NbMoB3 (space group Cmcm, No. 63) by r2SCAN => mass density 7.61 g cm⁻³, decomposition energy ΔE_d (compound minus competing phases) -8 meV atom⁻¹, cohesive energy 6.80 eV per atom, D(E_F) 0.32 per eV per atom
barium hexaselenodiphosphate(IV) (Ba2P2Se6) (space group P21/c, No. 14) by r2SCAN+rVV10 => mass density 4.70 g cm⁻³, decomposition energy ΔE_d (compound minus competing phases) -72 meV atom⁻¹, cohesive energy 3.99 eV per atom
TlPb2Te2Br (space group Immm, No. 71) by r2SCAN => mass density 7.32 g cm⁻³, decomposition energy ΔE_d (compound minus competing phases) 29 meV atom⁻¹, cohesive energy 2.90 eV per atom
cesium hexafluoroaurate(V) (CsAuF6) (space group R-3, No. 148) by r2SCAN+rVV10 => mass density 5.49 g cm⁻³, decomposition energy ΔE_d (compound minus competing phases) -154 meV atom⁻¹, cohesive energy 2.99 eV per atom
NaZrMnH6 (space group P4/nmm, No. 129) by r2SCAN => mass density 3.76 g cm⁻³, decomposition energy ΔE_d (compound minus competing phases) -81 meV atom⁻¹, cohesive energy 3.06 eV per atom
Cs3Tl3WO6 (space group R3, No. 146) by r2SCAN => mass density 7.62 g cm⁻³, decomposition energy ΔE_d (compound minus competing phases) 100 meV atom⁻¹, cohesive energy 4.15 eV per atom
Ta3Ge2 (space group P4/mbm, No. 127) by r2SCAN => mass density 13.88 g cm⁻³, decomposition energy ΔE_d (compound minus competing phases) 78 meV atom⁻¹, cohesive energy 6.61 eV per atom, D(E_F) 0.52 per eV per atom
Na2SrZnSb2 (space group Pmn21) by r2SCAN => mass density 4.24 g cm⁻³, decomposition energy ΔE_d (compound minus competing phases) 28 meV atom⁻¹, cohesive energy 2.46 eV per atom